compound; space group; functional; result
TaSe2Cl2; C2/m, no. 12; r²SCAN+rVV10; net magnetization 0.00 Bohr magnetons per atom
KLaGeSe4; P2_1, no. 4; a switching path (energies and Berry phases in r²SCAN+rVV10); ideal switching field 4.4 MV/cm
NaInS2; R-3m, no. 166; HSE06+D3; enthalpy of formation -1.10 eV atom⁻¹
Al2SnS4; I4, no. 79; r²SCAN+rVV10; enthalpy of formation -1.01 eV atom⁻¹